Simulation summary

wurtzite ZnO (space group P63mc), Ag on Zn's site next to N on O's site, charge -1, spin 1/2, about C3v symmetry, nucleus: Ag with 1 N at 2.14 Å and 3 O at 2.25 to 2.26 Å, part of the defect, 2.14 Å from the atom with the most spin
functional: hybrid DFT (HSE06)
remark: transition-metal guests' couplings missed their lab check; the orbital term is left out, and may be large
isotropic hyperfine coupling constant of ¹⁰⁷Ag: -26.8 MHz
b(¹⁰⁷Ag) (A∥ = a + 2b): -26.2 MHz